Calculated properties

PBE+D3(BJ) gives MoSeTe (Pm) an electronic density of states near the Fermi level (within about 0.4 eV) of 0.345 states/eV per atom.

PBEsol+D3(BJ) gives the Ag-Cu-Sn compound AgCu2Sn (Ama2, No. 40) an electronic density of states near the Fermi level (within about 0.2 eV) of 0.272 states/eV per atom.

EAM (force field) predicts that the Pt-Ni-Cu-Al compound PtNi2CuAl6 (P3m1, No. 156) has a lowest zone-centre optic mode frequency (negative when imaginary) of 41.32 cm-1.

PBEsol predicts that RuIr (P-3m1) has an electronic density of states near the Fermi level (within about 0.2 eV) of 0.846 states/eV per atom.

PBE+D2 gives a 2D sheet of rhombohedral chromium trichloride (layer number N = 1) a magnetic moment per atom of 0.75 μB/atom.

PBE+D3(BJ) gives the (100) surface of Ga4AlP5 (I-4m2) (3.9 Å film) (remark: doubtful: it includes the strain energy of another functional's geometry) a surface formation energy of 0.88 J/m^2.

PBE+D3(BJ) gives the point defect C_N (site 5 of 5) in ordered In0.2Ga0.4Al0.4N (Cm, No. 8) (with 10% carbon) a total spin moment per cell of 0.919 μ_B and a highest spin moment of any atom of 0.424 μ_B.

HSE06@PBE gives the (11-20) Cd2ZnS2Se surface (P3m1, No. 156) (thickness t = 6.2 Å) a computed bandgap energy of 2.66 eV.

r2SCAN+rVV10 predicts that the (001) surface of Ti-Al compound TiAl2 (I4_1/amd, No. 141) (thickness t = 6.1 Å) (remark: doubtful) has an electronic density of states near the Fermi level (within about 0.2 eV) of 0.379 states/eV per atom.

LDA predicts that a 2D sheet of gallium monosulfide has an EA of 3.66 eV.

PBE gives the point defect B_Ga in cubic gallium(III) arsenide (1-in-16 replacement) a computed largest eigenvalue gap in the neighborhood of the Fermi level of 0.248 eV and a computed occupied-unoccupied gap of 0.248 eV. As measured, undoped GaAs (sphalerite, F-43m) has a band gap of 1.43 eV (at Γ).

HSE06 gives the (100) PbGeSSe surface (Pmn2_1, No. 31) (thickness t = 10.2 Å) an EA of 3.75 eV.